We ran PET-OMat-S (machine-learned potential) on Ge at the As position (GeAs) in Ba2CdAsBi (#36) (1/6 substitution) and found that its substitution energy is 1.41 eV. When K at the Sr position (KSr) (16-fold site) in Sr5Ga9 (#166) (1/10 substitution) is calculated with SOGGA (remark: doubtful: it includes the strain energy of another functional's geometry), the substitution energy is 1.33 eV. We ran r2SCAN meta-GGA on P substituting for O in MgH6Cu3O6Cl2 (P-3m1) (1 in 18) and found that its substitution energy is 4.56 eV. We ran rMS-RPBEl on Sn at the Co position (SnCo) in Ta2Co (#140) (1/8 substitution) (remark: doubtful: it includes the strain energy of another functional's geometry) and found that its substitution energy is 1.61 eV.